Task: estimate the MACE-MPA-0 (machine-learned potential) result for La3ScAl4O12 (Im-3m) (remark: doubtful: the cell and its end members may not have kept one structure).
Answer: energy of mixing from LaAlO3 and ScAlO3 in the Pm-3m structure 8.516 meV/atom